compound & functional & remark & thermochemical threshold energy at 0 K [eV] \\
\hline
dissociative electron capture by gaseous RhCl(PF3)2 to give Rh(PF3)2 + Cl⁻ & ωB97M-V//ωB97X-D3(BJ) & not checked against measurements & 0.06 \\
gas-phase dissociative electron attachment e⁻ + NiCpF → NiF⁻ + Cp & ωB97M-V//ωB97X-D3(BJ) & not checked against measurements; a ground state's spin is unsure; an electronic state is unsure & 2.13 \\
electron-induced fragmentation of gas-phase BrCl into Cl⁺, a neutral bromine atom and 2 outgoing electrons & CCSD(T)//ωB97X-D3(BJ) & not checked against measurements & 15.02 \\
gas-phase dissociative ionization e⁻ + GeMeCl3 → GeCl3 + CH3⁺ + 2 e⁻ & PBE0-D3(BJ)//ωB97X-D3(BJ) & not checked against measurements & 13.24 \\
the gas-phase dissociative ionization e⁻ + Al(CH2Ph)Cl2 → AlCl2⁺ + CH2Ph + 2 e⁻ & r²SCAN-D4//ωB97X-D3(BJ) & not checked against measurements & 10.67 \\
the gas-phase ion-pair formation e⁻ + GeHF3 → GeF3⁺ + H⁻ + e⁻ & CCSD(T)//ωB97X-D3(BJ) & not checked against measurements & 13.03 \\
gas-phase dissociative electron attachment e⁻ + Ga(NHMe) → Ga + NHMe⁻ & B2GP-PLYP-D3(BJ)//ωB97X-D3(BJ) & not checked against measurements & 3.03 \\
gas-phase dissociative ionization e⁻ + GeCl3(SMe) → GeCl2(SMe) + Cl⁺ + 2 e⁻ & B2GP-PLYP-D3(BJ)//ωB97X-D3(BJ) & not checked against measurements & 16.66 \\
the gas-phase dissociative ionization e⁻ + GaMe(OiPr) → Ga(OiPr)⁺ + CH3 + 2 e⁻ & PBE0-D3(BJ)//ωB97X-D3(BJ) & not checked against measurements & 9.58 \\
reaction PtO3(g) + e⁻ → PtO2⁺(g) + O(g) + 2e⁻ & r²SCAN-D4//ωB97X-D3(BJ) & not checked against measurements & 14.60 \\
the gas-phase dissociative ionization e⁻ + SiMe2F2 → SiMe2F + F⁺ + 2 e⁻ & ωB97M-V//ωB97X-D3(BJ) & not checked against measurements & 24.48 \\
gas-phase ion-pair formation e⁻ + InMe(iPr) → In(iPr)⁺ + CH3⁻ + e⁻ & B2GP-PLYP-D3(BJ)//ωB97X-D3(BJ) & not checked against measurements & 7.67 \\